{"formula": "MoO(CH2CHCHCH2)/Mo(110) adsorption system", "xc": "rev-vdW-DF2", "remark": "close to its periodic image, so may depend on the cell's size", "shortest Mo_ads–Mo_surf distance [angstrom]": 2.42, "shortest C–Mo bond length between adsorbate and surface [angstrom]": 2.17, "shortest H–Mo bond length between adsorbate and surface [angstrom]": 2.04, "shortest O–Mo bond length between adsorbate and surface [angstrom]": 2.08, "length of the longest C-H bond within the adsorbed species [angstrom]": 1.16, "r_max(C–C), adsorbate-internal bonds [angstrom]": 1.49}